Simulation summary

compound  space group  method  result  experimental value
Li5Au4  P-3m1  DFT (LDA)  volumetric mass density 11.02 g/cm^3; ΔE vs. competing phases 7 meV atom⁻¹; density of states at the Fermi level 0.27 per eV per atom  -
Pr4Th6H6Se15  P-6  DFT (r2SCAN)  volumetric mass density 7.57 g/cm^3; ΔE vs. competing phases -14 meV atom⁻¹  -
LaAsS  Pnma  r²SCAN+rVV10  volumetric mass density 5.68 g/cm^3; atomisation energy per atom 5.39 eV per atom  -
CuGeO3  P21/m  r²SCAN+U+rVV10  volumetric mass density 5.25 g/cm^3; ΔE vs. competing phases 45 meV atom⁻¹  CuGeO3 (Pmma): density 5.11 g/cm³
AlB2P3  Cc  DFT (r2SCAN)  volumetric mass density 2.73 g/cm^3; ΔE vs. competing phases 197 meV atom⁻¹; atomisation energy per atom 4.73 eV per atom  -
GaAl3N4  P3m1  DFT (r2SCAN)  volumetric mass density 4.03 g/cm^3; ΔE vs. competing phases 6 meV atom⁻¹; atomisation energy per atom 5.48 eV per atom  -
AgAlI4  Pnma  r²SCAN+rVV10  volumetric mass density 4.66 g/cm^3; atomisation energy per atom 2.72 eV per atom  -
CsRbIn2F6  Pc  r²SCAN+rVV10  volumetric mass density 4.60 g/cm^3; ΔE vs. competing phases 56 meV atom⁻¹; atomisation energy per atom 3.97 eV per atom  -
Pb7Al16CrSe16S16  P2  HSEsol  volumetric mass density 4.61 g/cm^3  -
NaAuIn3Sn  Cmcm  DFT (r2SCAN)  volumetric mass density 7.64 g/cm^3; ΔE vs. competing phases 56 meV atom⁻¹; atomisation energy per atom 2.74 eV per atom; density of states at the Fermi level 0.26 per eV per atom  -
CsSc4Ir12Zn2Ge2  I4/mmm  DFT (r2SCAN)  volumetric mass density 13.21 g/cm^3; ΔE vs. competing phases 87 meV atom⁻¹; atomisation energy per atom 5.93 eV per atom; density of states at the Fermi level 0.52 per eV per atom  -
ThCd2SiP4  I-42m  DFT (r2SCAN)  volumetric mass density 5.90 g/cm^3; ΔE vs. competing phases 129 meV atom⁻¹; atomisation energy per atom 3.81 eV per atom; density of states at the Fermi level 0.04 per eV per atom  -
V6WRu  I4/mmm  DFT (r2SCAN)  volumetric mass density 9.09 g/cm^3; ΔE vs. competing phases 18 meV atom⁻¹; atomisation energy per atom 5.48 eV per atom; density of states at the Fermi level 0.78 per eV per atom  -
Cs2Ga7Te  R-3m  r²SCAN+rVV10  volumetric mass density 4.96 g/cm^3; ΔE vs. competing phases -2 meV atom⁻¹; atomisation energy per atom 2.92 eV per atom; density of states at the Fermi level 0.17 per eV per atom  -
NiTi7V7O24(PO4)  P1  r²SCAN+U  volumetric mass density 3.84 g/cm^3; ΔE vs. competing phases 83 meV atom⁻¹  -
Ta2FeNiGe2  P21/m  DFT (r2SCAN)  volumetric mass density 12.08 g/cm^3; ΔE vs. competing phases 8 meV atom⁻¹; atomisation energy per atom 5.86 eV per atom; density of states at the Fermi level 0.42 per eV per atom  -